Simulation summary

When Pbcn-phase Hf0.5Zr0.5O2 with Te substituting 12.5% of the cations (stress-free, one quasi-random Hf14Zr14Te4O64 cell) is calculated with r2SCAN (remark: not checked against measurements), the ΔE relative to the polar Pca2_1 phase is 49.4 meV per formula unit.
When the reaction Si-O + HF → Si-F + H-O of one molecule with one Si-O bond in glassy Si2N2O (mean over 3 typical bonds) is calculated with PBE0-D3(BJ) on r2SCAN+rVV10 geometries (remark: barely checked against measurements; a learned potential made the glass; probably about 0.2 eV too low, to judge by coupled cluster on molecules; at some sites the attacked bond doesn't fully break; at some sites a higher saddle may lie on the way), the reaction barrier measured from the free molecule and the empty glass is 1.68 eV and the activation energy relative to the molecule's lowest-energy state next to the bond is 1.73 eV.
When the second intermediate minimum on the reaction profile for Si–N scission by NH2O⁻ in the water-solvated silicon nitride model cluster SiF3-N(SiH3)2 (3 further explicit waters, etchant at 1 mol/L, associative path; at this point: adduct) is calculated with B3LYP-D4/C-PCM, the Si–N_LG distance (LG: leaving group) is 1.864 angstrom, the silicon–oxygen distance in the new bond is 1.751 angstrom and the angle of the new bond relative to the bond to the leaving group is 172 °.
When an isolated MgO(100) slab of 8 cation planes built from the B1 (Fm-3m) phase (2×2 cell, with 4 H2O taken up on each face per 35 Å² cell) is calculated with LDA on r2SCAN+rVV10 geometries (remark: the same calculation in r2SCAN+rVV10 missed its lab check), the surface energy (mean of both faces, relative to the crystal and free H2O at 0 K) is -0.98 J/m² and the energy of adsorption on the initially bare film, per H2O (negative when energetically favoured) is -1.189 eV.
When the reaction Si-C + H2S → Si-SH + H-C of one molecule with one Si-C bond in hydrogenated amorphous silicon carbonitride (SiCN:H) with 39% H (modelled as Si36N22C28H54) (at one 1.9 Å bond picked as typical, with the attacked Si bonded to 1 N and 3 C, and the leaving C to 1 H and 3 Si at angles of 104°, 110° and 121° to the bond) is calculated with PBE0-D3(BJ) on r2SCAN+rVV10 geometries (remark: not checked against measurements; the glass is a bond-switching model), the encounter complex energy relative to the infinitely separated molecule and glass is 0.74 eV.
When HfCl4 adsorbed on a full inhibitor layer of aniline (bound by aniline + OH* → C6H6N* + H2O; 4.3 per nm²), less one molecule per cell, on amorphous InGaZnO4 surface bearing 6.9 OH groups per nm² (1.16 nm² cell) is calculated with HSE06-D3(BJ)//r2SCAN+rVV10 (remark: not checked against measurements; includes a rearrangement of the surface; one patch of a glass that a learned potential made; the slab has a lower form), the adsorption energy for molecular (undissociated) adsorption, negative if favourable is -1.38 eV.
We ran r2SCAN molecular dynamics on the recoil ejection of SiBr from the surface of Si(111):H (1 H per top Si) after H → Br exchange at 5.2 sites/nm² (kick along the outward normal to the group SiBr as a whole, which has 3 Si-Si bonds to the surface and whose Si lies 2.23 Å below the highest atom, 1.15 nm² cell at 0 K, one trajectory after a recoil of 16.42 eV) and found that its maximum restoring force on SiBr is 4.57 eV/Å, its SiBr height relative to its initial position at maximum force is 1.12 angstrom, its exit angle relative to the surface normal as the silicon breaks free is 5 °, its lateral KE of the ejected Si as it comes clear is 0.00 eV, its E_kin of the slab at the instant the ejected Si clears the surface is 1.26 eV and its displacement of the most displaced slab atom as the silicon atom clears the surface is 0.17 angstrom.
We ran B2GP-PLYP-D3(BJ)//ωB97X-D3(BJ) on the gas-phase dissociative electron attachment e⁻ + NbMe5 → NbMe4⁻ + CH3 (remark: not checked against measurements) and found that its thermodynamic threshold energy at 0 K is 1.29 eV.
We ran scalar-relativistic MP2 on a two-atom system of uncharged V and Re in free space (lowest electronic state found, relative to the separate atoms) (remark: not checked against measurements; lacks spin-orbit coupling, which matters here; less sure, as one determinant describes the pair poorly) and found that its V(r = 1.8 Å) is -1.712 eV.
We ran r2SCAN+rVV10 on Rh grown pseudomorphically on the clean (100) surface of cubic TaN (1 monolayer) (remark: depends on the slab's thickness, as the crystal is unstable; includes a change of the substrate itself; a soft, vacancy-free slab, unlike the real crystal; the slab's layers can slide, which moves energies by 0.2 eV) and found that its surface work function is 4.42 eV, its closest film–substrate contact to N, first film layer is 2.08 angstrom, its net atomic charge from Bader analysis, per first-layer atom is -0.38 e, its surface-layer spin moment per atom, magnitude, from Hirshfeld analysis is 0.55 μ_B and its top-layer d-band centroid relative to the Fermi energy is -1.88 eV.
When a Ga atom (bonded to 3 C, and to O of the surface) of intact adsorbed GaEt3 on bare α-Al2O3(0001) (coverage 0.73 per nm²) is calculated with r2SCAN+rVV10 (remark: at best metastable, as a reacted form is lower), the shortest Ga–C bond is 1.99 angstrom, the length of the longest gallium–carbon bond is 2.29 angstrom, the interatomic distance of the Ga-O bond (adsorbate to substrate) is 2.02 angstrom and the Δz above the uppermost heavy atom of the adsorbate-free surface is 1.8 angstrom.
When the gas-phase reaction HN(CH3)2 + cyclo[CH2SiH2CH2SiH2] → CH3N(CH3)SiH2CH2SiH2CH3 (second reactant: a molecular model of a carbosilane ring of two Si; surface modeled: a low-k organosilicate) is calculated with CCSD(T)//ωB97X-D3(BJ) (remark: not checked against measurements), the Δ‡H at 298 K (singlet PES, referenced to separated reactants) is 94.9 kJ mol⁻¹.
We ran HSE06 on a Ga vacancy near the interface of Al2O3 on GaN(0001) (3.4 Å into the GaN from interface 1, the Ga face, (0001), of GaN against Al2O3, at a site bonded to 4 N) (remark: one site in one model; this method missed its lab check) and found that its Fermi contact coupling of 14N at the atom carrying the most spin, charge state 0 is 10.7 MHz.
When the reaction OH* → H* + O* on Si-terminated tetragonal MoSi2(112) precovered with 7.3 O per nm² (1.24 nm² cell) is calculated with r2SCAN+rVV10//rev-vdW-DF2 (remark: not checked against measurements; the surface itself rearranges; the layer rearranges into a lower form than its reference; the layer has a lower arrangement that the search missed; may include a further rebuilding of the surface), the reaction energy with each species adsorbed separately is -1.19 eV.
When single-crystal zinc with (0001) surface orientation is calculated with r2SCAN+rVV10, the work function is 3.97 eV.
We ran r2SCAN + T-matrix and Boltzmann transport on the Be_Ga defect in zincblende GaAs (charge -1, no free-carrier scattering, 1e20 defects/cm³) (remark: this method missed its lab check on dopants that give free carriers; the defect's scattering is probably a little low) and found that its reduction in lattice thermal conductivity at room temperature is 22 % and its 300 K thermal resistivity rise due to defects is 6.8 m K/kW.
When the reaction Cl2* → 2 Cl* on Si-terminated NbSi2(10-12) is calculated with optB88-vdW//rev-vdW-DF2 (remark: the same calculation in rev-vdW-DF2 missed its lab check; no saddle, as the path falls straight to the products; a reactant or product has no intact minimum), the apparent activation energy along the proposed path, relative to the reactant in the gas phase is -0.72 eV.
We ran PBEsol on rescaled r2SCAN geometries on a freestanding nanowire (growth direction [100], diameter 0.46 nm) of Ta (space group Im-3m) (3 atoms per repeat) (remark: functionals differ widely on its moments) and found that its N(EF) is 1.36 states/(eV atom).
When the H_i–Na_Cu center in cuprite Cu2O (charge 0, C1 but nearly Cs symmetry, local vibrational mode: the 3rd highest of 3) is calculated with r2SCAN, the KE(defect H)/KE(mode) is 0.92 and the tilt of the defect H atom's oscillation direction away from ⟨110⟩ is 5 °.
We ran PBEsol on the perovskite polymorph of SrTiO3 ((110) film clamped to the lattice of SrVO3, space group Imm2, pseudocubic axes a ≤ b) (remark: not checked against measurements; functionals disagree on whether it's polar; the cell is polar, so this may be a frozen ferroelectric's response; omits the quantum motion that keeps real SrTiO3 non-polar) and found that its formal-charge ionic polarization is 7.0 μC/cm2.
When the gas-phase reaction Mo(NtBu)2F2 → Mo(NtBu)2F + F is calculated with a collision-limit estimate on r2SCAN-D4//PBE0-D3(BJ) (remark: not checked against measurements), the maximum possible log10 k∞ at 200 °C, k∞ in s⁻¹ is -41.9, the maximum possible log10 k∞ at 300 °C, k∞ in s⁻¹ is -31.5 and the maximum possible log10 k∞ at 400 °C, k∞ in s⁻¹ is -24.1.
We ran LDA on r2SCAN+rVV10 geometries on an unsupported w-AlN(0001) film (P6_3mc, 2 cation layers) (2×2 cell, with 1 × (N³⁻ added on the positive face and N³⁻ taken off on the negative face) per 33 Å² cell, faces named by its polarization as cut) (remark: not checked against measurements; unsure, as the film's gap is nearly or fully closed in r2SCAN+rVV10; the film left that phase as it relaxed, and what it became depends on the search; the phase may yet survive in DFT) and found that its surface excess energy per unit area relative to the parent crystal, averaged over both sides is 3.218 J/m², its energy relative to bulk wurtzite (P63mc) is 1673.4 meV per cation and its vacuum-level shift on going from the negatively to the positively polarised face is 0.42 eV.
We ran harmonic transition-state theory on optB88-vdW//rev-vdW-DF2 on CH3CH(CH2)CH3 ligand detachment from Ir(CH3CH(CH2)CH3)F5* to give IrF5* and CH3CH(CH2)CH3* on the Al/Ir termination of IrAl(110) (remark: the same calculation in rev-vdW-DF2 missed its lab check on barriers; the barrier may be far too high, as the path may not begin at the reactant's lowest pose; only an estimate, as no saddle converged) and found that its base-10 logarithm of the per-site reverse rate constant in s⁻¹ at 300 °C and unit coverages is 5.0.
When the gas-phase reaction AlH(CH3)I → Al(CH3) + HI is calculated with transition-state theory on ωB97M(2)//PBE0-D3(BJ) with Lindemann falloff (remark: the same calculation in ωB97M-V missed its lab check on main-group rates), the log10 of the rate constant in s⁻¹ at 300 °C in 100 Pa of N2 is -11.4.
When the reaction SiOC(CH3)(CHC(CH3)(O))* → acac* + Si* on Rh(211) (acac: acetylacetonate) is calculated with harmonic transition-state theory on optB88-vdW//rev-vdW-DF2 (remark: the same calculation in rev-vdW-DF2 missed its lab check on barriers), the log₁₀ of the forward rate constant kf (s⁻¹) at 200 °C is 3.9, the log₁₀ of the forward rate constant kf (s⁻¹) at 300 °C is 5.6, the log₁₀ of the forward rate constant kf (s⁻¹) at 400 °C is 6.8 and the base-10 logarithm of the per-site reverse rate constant in s⁻¹ at 300 °C and unit coverages is 6.9.
When bis(ethylcyclopentadienyl)ruthenium adsorbed on a full inhibitor layer of acetic acid (bound by AcOH + OH* → C2H3O2* + H2O; 0.7 per nm²) on SiOCH model surface of methylated a-SiO2 (2.8 Si-CH3/nm², 1.4 OH/nm²) (1.45 nm² cell) is calculated with rev-vdW-DF2//r2SCAN+rVV10 (remark: not checked against measurements; one patch of a glass that a learned potential made; the slab may have a lower form), the adsorption energy for molecular (undissociated) adsorption, negative if favourable is -0.62 eV.
When the gas-phase dissociative electron attachment e⁻ + CH2FO → CH2F⁻ + O (parent molecule: fluoromethoxy radical) is calculated with PBE0-D3(BJ)//ωB97X-D3(BJ) (remark: not checked against measurements), the thermodynamic threshold energy at 0 K is 4.40 eV.
We ran detailed balance with unit sticking on RPBE//rev-vdW-DF2 on SiCl2 on δ-Ni2Si(100), Ni-terminated, in the b < a < c axis setting (remark: the same calculation in rev-vdW-DF2 missed its lab check on binding energies) and found that its log10 of the rate constant for desorption in s⁻¹ at 200 °C is -2.0, its log10 of the rate constant for desorption in s⁻¹ at 300 °C is 1.3 and its log10 of the rate constant for desorption in s⁻¹ at 400 °C is 3.6.
We ran rev-vdW-DF2//r2SCAN+rVV10 on H adsorbed on clean Ir(100), coverage 13.6 nm⁻² (1.18 nm² cell) (remark: r2SCAN+rVV10 missed its lab check on level shifts) and found that its surface work function is 5.65 eV and its modification-induced work function change, ΔΦ is -0.16 eV.
When the Al_Ta defect in B-Ta2O5 (with the pure elements as reservoirs) is calculated with rev-vdW-DF2 with HSE06 band edges (remark: not checked against measurements), the formation energy with the Fermi level at midgap is 2.51 eV and the most stable charge state with the Fermi level at midgap is -2 e.
We ran transition-state theory with Eckart tunneling on r2SCAN-D4//ωB97X-D3(BJ) on the gas-phase reaction RuCp2 + Si(OH)4 → Ru(OSi(OH)3)Cp + CpH (second reactant: a molecular model of a silanol, in a model with no Si-H; surface modeled: silica) (remark: not checked against measurements) and found that its log10 of the high-pressure-limit rate constant (cm³ molecule⁻¹ s⁻¹) at 100 °C is -38.8, its log10 of the high-pressure-limit rate constant (cm³ molecule⁻¹ s⁻¹) at 200 °C is -32.5, its log10 of the high-pressure-limit rate constant (cm³ molecule⁻¹ s⁻¹) at 300 °C is -29.0 and its log10 of the high-pressure-limit rate constant (cm³ molecule⁻¹ s⁻¹) at 400 °C is -26.8.
When the Ti_i defect in β-Si3N4 (charge +1, spin 3/2, about S6 symmetry, nucleus: Si with 4 N at 1.73 to 1.74 Å, 5.75 Å from the atom with the most spin, mean of 6 alike) is calculated with HSE06 (remark: the isotropic part lacks core polarization), the ²⁹Si Fermi contact term is -0.34 MHz and the anisotropic HF interaction constant b for ²⁹Si (defined by A∥ = a + 2b) is -0.10 MHz.